DFT results

## Ti₃GaO₆ in R3
rVV10 results
remark: doubtful: it includes the strain energy of another functional's geometry
ΔE_f: -2.7 eV per atom

## lutetium orthoniobate (LuNbO₄) in C2/m
HSE06 results
ΔE_f: -3.2 eV per atom